Within B3LYP-D4/C-PCM, neutral hydrolysis of the Si-O bond of Si(CH2CH2CF3)(OH)2-OSiH3 in water (cluster model of a low-k film or silane monolayer) (in neat water with 3 additional explicit waters, associative route) (remark: this method missed its lab check) is found to have a Gibbs energy rise at 25 °C (between the two points that set ωB97M-V's barrier) of 110.2 kJ/mol.
gaseous PtCl2(cod) (name: dichloro(1,5-cyclooctadiene)platinum) was studied in G0W0@ωB97X-D3(BJ)//ωB97X-D3(BJ) (remark: not checked against measurements), where its binding energy of occupied level 7 (counted from the highest, with levels of like energy grouped) equals 11.5 eV, its binding energy of occupied level 8 (counted from the highest, with levels of like energy grouped) equals 12.0 eV, its binding energy of occupied level 9 (counted from the highest, with levels of like energy grouped) equals 12.2 eV, its binding energy of occupied level 10 (counted from the highest, with levels of like energy grouped) equals 12.4 eV, its binding energy of occupied level 11 (counted from the highest, with levels of like energy grouped) equals 12.7 eV and its binding energy of occupied level 12 (counted from the highest, with levels of like energy grouped) equals 12.8 eV.
Within r2SCAN, an O atom (bonded to 1 Ga and 2 Zn; 2.85 Å from the defect) at interstitial H (charge -1; as H on metal; nearest metals Zn at 1.7 Å, Zn at 1.7 Å, Ga at 2.5 Å, Ga at 3.1 Å and Ga at 3.3 Å) in a-GaZnO (Ga:Zn = 2:1) (remark: not checked against measurements; a learned potential made the glass; usually not the lowest form at this charge; includes a lasting rearrangement of the glass; without the cell's charged background, about 0.2 eV higher per unit of positive charge; with the core hole its sign may differ) is found to have an initial-state O 1s binding-energy shift (relative to its element's mean in the defect-free film) of -0.57 eV and an initial-state O 1s binding-energy shift (relative to the same atom without the defect) of -0.13 eV.
a single Cl atom adsorbed on Au(100) was studied in PBEsol (remark: the same calculation in r2SCAN+rVV10 missed its lab check on barriers), where its hopping diffusion barrier in the easiest direction equals 0.147 eV.
Hf_La in bixbyite La2O3 (Wyckoff 8a site with 6 O neighbours, mean distance 2.45 Å, under the most favourable growth conditions, Δμ_Hf = -0.01 eV and Δμ_La = -0.21 eV relative to the elemental phases) was studied in r2SCAN with HSE06 band edges (remark: a lower state may be missing; not checked against measurements), where its formation energy with Fermi level at valence band top (charge +1) equals -3.45 eV and its formation energy with Fermi level in mid gap equals -0.99 eV.
Within HSE06, Rh_Mg in normal spinel MgAl2O4 is found to have a distance from the Rh atom to its nearest neighbour, O (charge +3) of 1.82 Å, a displacement of the Rh atom from the lattice site (charge +3) of 0.01 Å, a distance from the Rh atom to its nearest neighbour, O (charge +2) of 1.88 Å, a displacement of the Rh atom from the lattice site (charge +2) of 0.05 Å, a distance from the Rh atom to its nearest neighbour, O (charge +1) of 1.91 Å and a displacement of the Rh atom from the lattice site (charge +1) of 0.18 Å.
Within r2SCAN, Ti5Si3 (space group P63/mcm) (Mn5Si3 prototype, [0001] tensile loading, all other stresses zero) (remark: run without spin, though a magnetic state lies lower at the highest stress) is found to have a transverse strain (perpendicular to the load and to [2-1-10], at 1% tensile strain) of -0.1 %, a transverse strain (perpendicular to the load and to [2-1-10], at 2.5% tensile strain) of -0.3 %, a transverse strain (perpendicular to the load and to [2-1-10], at 5% tensile strain) of -0.6 % and a transverse strain (perpendicular to the load and to [2-1-10], at 7.5% tensile strain) of -0.9 %.
Within r2SCAN+rVV10, the reaction Ta-N-H* + Si2Cl6 → Ta-N-Si(SiCl3)Cl2* + HCl (next cycle's ligand exchange; following N-H* + TaCl5 → N-TaCl4* + HCl and then N-TaCl4* + NH3 → N-TaCl3(NH2)* + HCl and then N-TaCl3(NH2)* + NH3 → N-TaCl2(NH2)2* + HCl and then N-TaCl2(NH2)2* + NH3 → N-TaCl(NH2)3* + HCl and then N-TaCl(NH2)3* + NH3 → N-Ta(NH2)4* + HCl; the grafted Ta is bonded to one NH of the surface; SiCl3 = trichlorosilyl) on β-Si3N4(0001) with 6.0 NH2 and 6.0 NH per nm² (1.50 nm² cell) is found to have a highest occupied level of the slab (before the step, relative to vacuum) of -4.36 eV and a lowest unoccupied level of the slab (before the step, relative to vacuum) of -0.98 eV.
Within r2SCAN, Cl_N in AlN (overall spin moment 0 μB when the defect charge is +2, 1 μB when it is +1) (remark: from an extrapolated curve; such barriers missed their lab check, and real ones can be far lower) is found to have a classical capture barrier from the configuration-coordinate curves (electron capture at charge +2) of 0.02 eV, a Marcus capture barrier (electron capture at charge +2) of 0.03 eV and a Marcus capture barrier (hole capture at charge +1) of 1.62 eV.
Pt at the coincidence heterointerface of Cu(111) on Si-terminated 3C-SiC(111) (substitutional at the Cu site under greatest compression, 0.72 nm² per solute, 13:9 supercell matching, rotation 13.9°, in-plane strain in SiC of -1.4% and -1.4%) was studied in r2SCAN (remark: not checked against measurements; an idealized interface, with no sites tried inside the SiC), where its segregation energy from a substitutional site in bulk Cu (negative if bound) equals -0.02 eV.
Sb6/Ir(111) (most stable flat-lying geometry) was studied in r2SCAN+rVV10 (remark: the program warned about an electronic state), where its shortest Sb-Sb distance within the cluster equals 3.08 Å, its shortest distance to a surface Ir atom equals 2.53 Å, its net Bader charge on the cluster equals 2.87 e, its net Hirshfeld spin moment on the cluster equals 0.0 μB and its adhesion energy against the free cluster frozen in this shape (positive if bound) equals 20.86 eV.
V_Si in zircon-type HfSiO4 (charge +2, spin 2, about Cs symmetry, nucleus: O with 1 O at 1.32 Å and 2 Hf at 2.27 to 2.81 Å, 5.44 Å from the atom with the most spin) was studied in HSE06 (remark: a lower, rearranged state exists; the state is in doubt), where its isotropic ¹⁷O hyperfine coupling a equals -14.8 MHz, its axial ¹⁷O hyperfine coupling b (A∥ = a + 2b) equals -19.7 MHz, its quadrupole coupling eQVzz/h of ¹⁷O equals -13.5 MHz, its field-gradient asymmetry η equals 0.64, its net spin on the atom (in its Voronoi cell) equals 0.479 electrons and its net s spin on the atom (in its PAW sphere) equals 0.010 electrons.